CaMgAu2Zn2 (space group P-3m1) by r2SCAN => V$_{zz}$ at the Ca nucleus -1.01 ×10²¹ V/m², calcium electric field gradient (EFG) asymmetry parameter 0.00, magnitude of C$_Q$(Ca) 0.997 MHz, highest-frequency Ca NQR line 0.214 MHz, V$_{zz}$ at the Mg nucleus 0.40 ×10²¹ V/m², magnesium electric field gradient (EFG) asymmetry parameter 0.00
MnTa2F12 (space group P-1) by r²SCAN+U+rVV10 => V$_{zz}$ at the Mn nucleus -1.00 ×10²¹ V/m², manganese electric field gradient (EFG) asymmetry parameter 0.77, magnitude of C$_Q$(Mn) 7.98 MHz, highest-frequency Mn NQR line 2.19 MHz, V$_{zz}$ at the Ta nucleus 5.70 ×10²¹ V/m², tantalum electric field gradient (EFG) asymmetry parameter 0.31
Y$_3$CuS (space group Pnma) by r2SCAN => V$_{zz}$ at the Cu nucleus -4.20 ×10²¹ V/m², copper electric field gradient (EFG) asymmetry parameter 0.23, magnitude of C$_Q$(Cu) 22.3 MHz, highest-frequency Cu NQR line 11.3 MHz, V$_{zz}$ at the S nucleus 0.76 ×10²¹ V/m², sulfur electric field gradient (EFG) asymmetry parameter 0.36
TlMgF$_5$ (space group C2/c) by r2SCAN => V$_{zz}$ at the Tl nucleus -23.6 ×10²¹ V/m², thallium electric field gradient (EFG) asymmetry parameter 0.14, V$_{zz}$ at the Mg nucleus -0.77 ×10²¹ V/m², magnesium electric field gradient (EFG) asymmetry parameter 0.77, magnitude of C$_Q$(Mg) 3.69 MHz, highest-frequency Mg NQR line 1.01 MHz
calcium titanium sulfide (space group Pnma) by r2SCAN => V$_{zz}$ at the Ca nucleus -1.62 ×10²¹ V/m², calcium electric field gradient (EFG) asymmetry parameter 0.27, magnitude of C$_Q$(Ca) 1.60 MHz, highest-frequency Ca NQR line 0.341 MHz, V$_{zz}$ at the Ti nucleus 1.09 ×10²¹ V/m², titanium electric field gradient (EFG) asymmetry parameter 0.36
NiS (space group P42/mnm) by r2SCAN => V$_{zz}$ at the Ni nucleus 3.77 ×10²¹ V/m², nickel electric field gradient (EFG) asymmetry parameter 0.60, magnitude of C$_Q$(Ni) 14.8 MHz, highest-frequency Ni NQR line 7.82 MHz, V$_{zz}$ at the S nucleus -0.97 ×10²¹ V/m², sulfur electric field gradient (EFG) asymmetry parameter 0.35
LaRu$_2$AsN (space group Cmcm) by r2SCAN => V$_{zz}$ at the N nucleus -1.59 ×10²¹ V/m², nitrogen electric field gradient (EFG) asymmetry parameter 0.65, magnitude of C$_Q$(N) 0.786 MHz, highest-frequency N NQR line 0.718 MHz
Cs$_5$SbSe$_4$Br$_2$ (space group Amm2) by r²SCAN+rVV10 => V$_{zz}$ at the Sb nucleus 2.29 ×10²¹ V/m², antimony electric field gradient (EFG) asymmetry parameter 0.32, magnitude of C$_Q$(Sb) 30.1 MHz, highest-frequency Sb NQR line 8.84 MHz, V$_{zz}$ at the Br nucleus -3.07 ×10²¹ V/m², bromine electric field gradient (EFG) asymmetry parameter 0.06
Zr4PdAl (space group I422) by r2SCAN => V$_{zz}$ at the Zr nucleus -7.52 ×10²¹ V/m², zirconium electric field gradient (EFG) asymmetry parameter 0.17, magnitude of C$_Q$(Zr) 32.0 MHz, highest-frequency Zr NQR line 9.54 MHz, V$_{zz}$ at the Pd nucleus -1.91 ×10²¹ V/m², palladium electric field gradient (EFG) asymmetry parameter 0.00
MnPtO4 (space group P21/c) by r²SCAN+U => V$_{zz}$ at the Mn nucleus 2.00 ×10²¹ V/m², manganese electric field gradient (EFG) asymmetry parameter 0.26, magnitude of C$_Q$(Mn) 16.0 MHz, highest-frequency Mn NQR line 4.73 MHz
Ca$_5$Pt$_4$Ag (space group P4/mmm) by r2SCAN => V$_{zz}$ at the Ag nucleus 1.56 ×10²¹ V/m², silver electric field gradient (EFG) asymmetry parameter 0.00
CuInZrSe2S (space group Cmcm) by r2SCAN => V$_{zz}$ at the Se nucleus 7.54 ×10²¹ V/m², selenium electric field gradient (EFG) asymmetry parameter 0.37, V$_{zz}$ at the S nucleus -2.51 ×10²¹ V/m², sulfur electric field gradient (EFG) asymmetry parameter 0.90, magnitude of C$_Q$(S) 4.22 MHz, highest-frequency S NQR line 2.38 MHz
CaCu$_4$Ga$_8$ (space group I4/mmm) by r2SCAN => V$_{zz}$ at the Ca nucleus 0.55 ×10²¹ V/m², calcium electric field gradient (EFG) asymmetry parameter 0.00, magnitude of C$_Q$(Ca) 0.540 MHz, highest-frequency Ca NQR line 0.116 MHz, V$_{zz}$ at the Cu nucleus -1.72 ×10²¹ V/m², copper electric field gradient (EFG) asymmetry parameter 0.29
TiAgIn$_2$ (space group P4/mmm) by r2SCAN => V$_{zz}$ at the Ti nucleus 4.18 ×10²¹ V/m², titanium electric field gradient (EFG) asymmetry parameter 0.12, magnitude of C$_Q$(Ti) 25.0 MHz, highest-frequency Ti NQR line 5.35 MHz, V$_{zz}$ at the Ag nucleus 1.40 ×10²¹ V/m², silver electric field gradient (EFG) asymmetry parameter 0.07
MgCdSnO$_4$ (space group Imma) by r2SCAN => V$_{zz}$ at the Sn nucleus -11.6 ×10²¹ V/m², tin electric field gradient (EFG) asymmetry parameter 0.69
BaCo2(PO4)2 (space group R-3) by r²SCAN+U => V$_{zz}$ at the Ba nucleus 10.8 ×10²¹ V/m², barium electric field gradient (EFG) asymmetry parameter 0.00, magnitude of C$_Q$(Ba) 61.4 MHz, highest-frequency Ba NQR line 30.7 MHz, V$_{zz}$ at the Co nucleus 10.7 ×10²¹ V/m², cobalt electric field gradient (EFG) asymmetry parameter 0.00
Tl₂UTe₂O₈ (space group P-1, no. 2) by r2SCAN => V$_{zz}$ at the U nucleus 83.8 ×10²¹ V/m², uranium electric field gradient (EFG) asymmetry parameter 0.24
C$_{10}$H$_2$F$_4$O$_2$S (space group P$\bar{1}$) by r²SCAN+rVV10 => V$_{zz}$ at the S nucleus 17.3 ×10²¹ V/m², sulfur electric field gradient (EFG) asymmetry parameter 0.69, magnitude of C$_Q$(S) 29.0 MHz, highest-frequency S NQR line 15.6 MHz
SrPtSb (space group I4$_1$md) by r²SCAN+rVV10 => V$_{zz}$ at the Sr nucleus -0.70 ×10²¹ V/m², strontium electric field gradient (EFG) asymmetry parameter 0.99, magnitude of C$_Q$(Sr) 5.17 MHz, highest-frequency Sr NQR line 0.789 MHz, V$_{zz}$ at the Sb nucleus -3.77 ×10²¹ V/m², antimony electric field gradient (EFG) asymmetry parameter 0.55
InBi$_2$ (space group I4/mmm) by r²SCAN+rVV10 => V$_{zz}$ at the In nucleus 1.15 ×10²¹ V/m², indium electric field gradient (EFG) asymmetry parameter 0.00, magnitude of C$_Q$(In) 21.6 MHz, highest-frequency In NQR line 3.59 MHz, V$_{zz}$ at the Bi nucleus 17.5 ×10²¹ V/m², bismuth electric field gradient (EFG) asymmetry parameter 0.00
Hf6Zn5Ga (space group Immm) by r2SCAN => V$_{zz}$ at the Ga nucleus -0.27 ×10²¹ V/m², gallium electric field gradient (EFG) asymmetry parameter 0.56, magnitude of C$_Q$(Ga) 1.11 MHz, highest-frequency Ga NQR line 0.580 MHz
Hf$_2$Pd$_3$Zn$_2$ (space group C2/m) by r2SCAN => V$_{zz}$ at the Hf nucleus 18.6 ×10²¹ V/m², hafnium electric field gradient (EFG) asymmetry parameter 0.11, magnitude of C$_Q$(Hf) 1516 MHz, highest-frequency Hf NQR line 325 MHz, V$_{zz}$ at the Zn nucleus -3.98 ×10²¹ V/m², zinc electric field gradient (EFG) asymmetry parameter 0.42
Cu$_2$NpI$_6$ (space group C2/m) by r²SCAN+U+rVV10 => V$_{zz}$ at the Cu nucleus 0.99 ×10²¹ V/m², copper electric field gradient (EFG) asymmetry parameter 0.22, magnitude of C$_Q$(Cu) 5.26 MHz, highest-frequency Cu NQR line 2.65 MHz
VPd$_2$Au$_5$ (space group Pbam) by r2SCAN => V$_{zz}$ at the V nucleus 0.85 ×10²¹ V/m², vanadium electric field gradient (EFG) asymmetry parameter 0.29, magnitude of C$_Q$(V) 1.07 MHz, highest-frequency V NQR line 0.227 MHz, V$_{zz}$ at the Pd nucleus -2.35 ×10²¹ V/m², palladium electric field gradient (EFG) asymmetry parameter 0.16